Simulation summary

formula & symmetry & method & remark & net moment [μB per atom] \\
\hline
Eu₂CaH₄Br₂ & I4/mmm, no. 139 & r2SCAN meta-GGA & - & 1.6 \\
Mn₂KAsS & I4mm, no. 107 & r2SCAN+rVV10 & - & 0.0 \\
ScLiCs₂I₆ & P3̄m1, no. 164 & r2SCAN+rVV10 & - & 0.0 \\
NiSiSe & Pca2₁, no. 29 & r2SCAN+rVV10 & - & 0.0 \\
NaB₂F₇ & C2, no. 5 & r2SCAN meta-GGA & - & 0.0 \\
Cr2F9 & P1 & r2SCANh & - & 0.3 \\
CoCs₃Cl₅ & I4/mcm, no. 140 & r2SCAN+U & the magnetic order is undecided & 0.3 \\
Mn₂O₄H & Pmn2₁, no. 31 & r2SCAN+U & - & 1.0 \\
Cs3Ag3Sb2 & R-3m & r2SCAN+rVV10 & - & 0.0 \\
Co₂OCl₂ & P3̄m1, no. 164 & r2SCAN+rVV10 & - & 0.0 \\
UO₂(OH)₂·H₂O & Ima2, no. 46 & r2SCAN+rVV10 & - & 0.0 \\
YPaPt2 & Pmmn & r2SCAN meta-GGA & - & 0.0 \\
Na2CuBe3P3 & P63/mmc & r2SCAN+rVV10 & - & 0.0 \\
Zr₂Te₃I & Pm, no. 6 & r2SCAN+rVV10 & - & 0.0 \\
ZnK₄P₂ & R3̄m, no. 166 & r2SCAN+rVV10 & - & 0.0 \\
BeCr₂B₂ & Immm, no. 71 & r2SCAN meta-GGA & - & 0.0 \\
AuBeCsS₂ & Fmmm, no. 69 & HSEsol & - & 0.0 \\
lead pyroarsenate (Pb₂As₂O₇) & C2, no. 5 & r2SCAN meta-GGA & - & 0.0 \\
rock-salt NaF & Fm-3m & DFT-LDA & - & 0.0 \\
Cu₃GdS₃ & R3̄, no. 148 & r2SCAN meta-GGA & - & 0.0 \\
SnCdK₂ & Cmcm, no. 63 & r2SCAN meta-GGA & - & 0.0 \\
Hf₂GeN₄ & Fd3̄m, no. 227 & r2SCAN meta-GGA & - & 0.0 \\
NaKRbAs & F4̄3m, no. 216 & r2SCAN meta-GGA & - & 0.0 \\
AlPtHfLi & F4̄3m, no. 216 & GGA-PBE & - & 0.0 \\
VTaSr₂O₆ & I4/m, no. 87 & r2SCAN+U & - & 0.0 \\
DyB₂O₄Cl & P1̄, no. 2 & r2SCAN+rVV10 & 4f moments left out & 0.0 \\
Ti₂KF₇ & P2/m, no. 10 & r2SCAN+U & - & 0.0 \\
Lu3SnB & Pm-3m & r2SCAN meta-GGA & - & 0.0 \\
Ni₆Co₉Fe₂Th₂ & R3̄m, no. 166 & r2SCAN meta-GGA & - & 1.2 \\
strontium iodate (Sr(IO₃)₂) & P3̄c1, no. 165 & r2SCAN+rVV10 & - & 0.0 \\
Th₂MgN₃I & P3̄m1, no. 164 & r2SCAN+rVV10 & - & 0.0 \\
Heusler InPt₂Lu & - & r2SCAN meta-GGA & - & 0.0 \\